HISS predicts that V_O with 2 added H near the a-HfO<sub>2</sub>/a-In<sub>2</sub>O<sub>3</sub> interface (at a depth of 1.0 Å in amorphous HfO<sub>2</sub> from interface 1) (remark: one site in one model; one charge is only metastable; the passivant doesn't stay bonded at the defect; the same calculation in HSE06 missed its lab check) has a trap energy E<sub>T</sub> − E<sub>V</sub> for the +4/+2 transition, with respect to the a-In<sub>2</sub>O<sub>3</sub> valence band of 2.98 eV.